Se (space group P3121), Br substituting for Se, 1 in 27 by r²SCAN+rVV10 (remark: doubtful: it includes the strain energy of another functional's geometry) => energy of substitution 0.62 eV
α-trisilicon tetranitride (space group P31c), substitutional S impurity at the N site (S_N) (site 4 of 4), 1/16 substitution by PBE+D3(BJ) (remark: doubtful: it includes the strain energy of another functional's geometry) => energy of substitution 4.36 eV
ordered Ge₀.₁₂₅Si₀.₈₇₅ (space group Pm), substitutional B impurity at the Si site (B_Si) (site 1 of 7), 1/28 substitution by DFT-r2SCAN => energy of substitution 0.79 eV
Ti₄C₃N (space group R3̄m), substitutional P impurity at the N site (P_N), 1/4 substitution by MACE-MPA-0 (machine-learned potential) => energy of substitution 2.81 eV
Ba₃TaTi₂O₉ (space group P3̄m1), substitutional F impurity at the O site (F_O) (next to 2 Ti), 1/18 substitution by SevenNet-l3i5 (machine-learned potential) => energy of substitution -0.09 eV
ordered InSb₀.₂₅As₀.₇₅ (space group P4̄3m), substitutional Sn impurity at the Sb site (Sn_Sb), 1/4 substitution by DFT-PBEsol (remark: doubtful) => energy of substitution 0.81 eV
SnSi4C5 (space group P3m1), In substituting for Sn, 1 in 4 by MACE-MPA-0 (machine-learned potential) => energy of substitution 0.24 eV
Al2PSb (space group R3m), Ge substituting for Sb, 1 in 7 by DFT-PBE => energy of substitution 0.52 eV
Hg₃S₂Te (space group P3m1), substitutional Zn impurity at the Hg site (Zn_Hg) (next to 3 S and 1 Te), 1/12 substitution by DFT-r2SCAN => energy of substitution -0.96 eV
zincblende cadmium(II) selenide (space group F4̄3m), substitutional Al impurity at the Cd site (Al_Cd), 1/16 substitution by RPBE (remark: doubtful: it includes the strain energy of another functional's geometry) => energy of substitution 0.35 eV
C49 titanium disilicide, substitutional Ta impurity at the Ti site (Ta_Ti), 1/10 substitution by DFT (LDA) => energy of substitution 0.81 eV
Zr₂Ge₂PCl (space group P4mm), substitutional As impurity at the Ge site (As_Ge), 1/8 substitution by revPBE (remark: doubtful: it includes the strain energy of another functional's geometry) => energy of substitution -0.03 eV
NaAuTe (space group P6₃/mmc), substitutional I impurity at the Te site (I_Te), 1/8 substitution by r²SCAN+rVV10 (remark: doubtful: it includes the strain energy of another functional's geometry) => energy of substitution 0.23 eV
inverse spinel Cd2SnO4 (space group Imma), P substituting for O (next to 3 Cd and 1 Sn), 1 in 16 by DFT-PBE => energy of substitution 4.26 eV
CdPbSSe (space group R3m), substitutional Zn impurity at the Cd site (Zn_Cd), 1/7 substitution by DFT-PBE => energy of substitution 0.25 eV
NbW2S4Se2 (space group Cm), I substituting for S (site 3 of 4), 1 in 12 by optB88-vdW (remark: doubtful: it includes the strain energy of another functional's geometry) => energy of substitution 1.32 eV